First-principles data

We ran r2SCAN+rVV10 on the (010) surface of Mg2GeSiO6 [P21/c] (7.6 Å film) and found that its ionization potential (IP) is 6.71 eV. We ran r2SCAN on a neutral S vacancy (site 2 of 5) in a sheet of WMo2S5Te (27-atom cell, from the pure elements) and found that its ΔE$_{f}$ is 3.23 eV. We ran r2SCAN on a (110) slab of NbVMn$_{2}$ [No. 123] (8.3-Å-thick slab) (remark: doubtful) and found that its D(E) averaged from about 0.2 eV below to about 0.2 eV above E$_{F}$ is 0.550 states/eV per atom, its spin polarization around the Fermi energy is -3.84 % and its highest spin magnetic moment among all atomic sites is 3.054 Bohr magnetons. We ran r2SCAN on the (100) surface of GdCuOSe [P4/nmm] (5.8 Å film) and found that its calculated energy band gap is 0.71 eV. We ran PET-OMAD-S (machine-learned potential) on Sc$_{6}$S$_{5}$ [No. 12] and found that its Hill-averaged shear modulus G$_{H}$ is 58.14 GPa, its Young's modulus (Voigt–Reuss–Hill average) is 146.8 GPa, its polycrystalline Poisson's ratio ν (Hill average) is 0.263, its longitudinal wave velocity of the polycrystalline aggregate is 7.068 km/s, its polycrystalline transverse sound velocity is 4.009 km/s and its θ$_{D}$^el is 506.9 K. We ran r2SCAN on a neutral Nb vacancy in HfTa2NbC4 [Pmm2] (32-atom cell) (remark: doubtful) and found that its D(E) averaged from about 0.4 eV below to about 0.4 eV above E$_{F}$ is 0.251 states/eV per atom. When a neutral Ag-on-P antisite (3-fold site) in Ca$_{3}$Ag$_{2}$Zn$_{2}$P$_{4}$ [No. 164] (33-atom host supercell) is calculated with r2SCAN, the mean outward NN displacement Δr around the defect is 0.110 angstrom and the largest displacement of a host atom is 0.131 angstrom. When a neutral Ga vacancy (site 2 of 4) in Ga$_{4}$N$_{3}$As [No. 31] (32-atom host supercell) is calculated with r2SCAN, the D(E) averaged from about 0.4 eV below to about 0.4 eV above E$_{F}$ is 0.234 states/eV per atom. We ran PBEsol on Ti$_{4}$NbCN$_{4}$ [No. 139] and found that its mean atomic volume is 9.7 Å3/atom. We ran HSE06 on C substituting for N in Ca$_{3}$WN$_{3}$ [No. 176] (1 in every 12 substituted) and found that its D(E) averaged from about 0.4 eV below to about 0.4 eV above E$_{F}$ is 0.196 states/eV per atom. When a neutral Mn vacancy (site 1 of 4) in NbMn$_{8}$Ru$_{3}$ [No. 156] (36-atom host supercell) is calculated with HSE06, the D(E) averaged from about 0.4 eV below to about 0.4 eV above E$_{F}$ is 0.692 states/eV per atom. When a neutral Ga-on-Zn antisite in LiZn$_{2}$GaSe$_{4}$ [No. 121] (40-atom host supercell) is calculated with r2SCAN, the calculated maximum gap around the Fermi energy is 1.969 eV and the calculated energy gap between occupied and unoccupied states is 0.000 eV. We ran r2SCAN on ordered Mg$_{0.5}$Hg$_{0.5}$Se$_{0.25}$Te$_{0.75}$ [No. 6] and found that its θ$_{D}$^el is 160.5 K. When a neutral Cl vacancy (5-fold site) in FrCuCl$_{3}$ [No. 15] (30-atom host supercell) is calculated with r2SCAN, the calculated maximum gap around the Fermi energy is 3.030 eV and the calculated energy gap between occupied and unoccupied states is 0.026 eV. When the (11-20) surface of MnSb2O6 [P-31m] (5.2 Å film) is calculated with r2SCAN+rVV10 (remark: doubtful: the cell's symmetry or starting geometry may have kept it from a lower structure), the net magnetization is 0.33 Bohr magnetons per atom. We ran PBEsol on SrPtIn [P213] and found that its polycrystalline Poisson's ratio ν (Hill average) is 0.386, its longitudinal wave velocity of the polycrystalline aggregate is 2.987 km/s, its polycrystalline transverse sound velocity is 1.288 km/s and its θ$_{D}$^el is 142.2 K. When ordered HfNbSe$_{1.5}$S$_{0.5}$Te$_{2}$ [No. 1] is calculated with LDA (remark: doubtful: the average over energy may be far from the value at the Fermi level itself, and can even change the other way), the D(E) averaged from about 0.4 eV below to about 0.4 eV above E$_{F}$ is 0.509 states/eV per atom. We ran PBEsol on Ga substituting for Al (site 2 of 3) in FeAl6 [Cmcm] (1 in 24) and found that its D(E) averaged from about 0.4 eV below to about 0.4 eV above E$_{F}$ is 0.344 states/eV per atom. When the (101) surface of TaRh [P4/mmm] (13.7 Å film) is calculated with HSE06, the calculated energy band gap is 0.00 eV. Experimentally, bulk TaRh (phase not stated) has a band gap of 0 eV (a metal, no gap). When SrNi$_{4}$O$_{8}$ [No. 166] is calculated with HSE06, the highest spin magnetic moment among all atomic sites is 1.723 Bohr magnetons. When PtNiF$_{2}$ [No. 166] is calculated with mBEEF, the D(E) averaged from about 0.2 eV below to about 0.2 eV above E$_{F}$ is 0.525 states/eV per atom, the mean carrier speed at the Fermi energy is 3.922 10⁵ m/s, the spin polarization around the Fermi energy is -0.07 % and the highest spin magnetic moment among all atomic sites is 1.712 Bohr magnetons. When a sheet of Ti$_{2}$VSn$_{2}$S$_{10}$ [No. 12] (1 layer thick) is calculated with r2SCAN+D3(BJ), the highest spin magnetic moment among all atomic sites is 1.044 Bohr magnetons. We ran r2SCAN on Hg substituting for Zn in VMnRuZn [No. 216] (1 in every 8 substituted) (remark: doubtful) and found that its ΔE$_{sub}$ is 1.37 eV. We ran r2SCAN on a neutral Ti-on-Ta antisite (site 1 of 2) in ordered TiTa$_{0.75}$Nb$_{0.25}$C$_{2}$ [No. 2] (32-atom host supercell) and found that its mean outward NN displacement Δr around the defect is -0.012 angstrom and its largest displacement of a host atom is 0.015 angstrom.